Simulation summary

formula	system	theory	remark	initial-state In 1s binding-energy shift (relative to its element's mean in the defect-free film) [eV]	initial-state In 1s binding-energy shift (relative to the same atom without the defect) [eV]
low-density amorphous structure of InGaZnO₄ at 5.53 grams per cubic centimetre	In atom (bonded to 5 O; 3.07 Å from the defect) at an O vacancy holding one H (charge -1; as H on metal; the missing O was bonded to 3 In and 1 Ga; nearest metals Ga at 2.0 Å, In at 2.2 Å, In at 2.3 Å, In at 2.7 Å and In at 3.0 Å)	r2SCAN meta-GGA	not checked against measurements; a learned potential made the glass; metals trap two of the electrons, and in HSE06 such forms are almost never as stable as charge +1; without the cell's charged background, about 0.2 eV higher per unit of positive charge; with the core hole its sign may differ	-0.07	0.15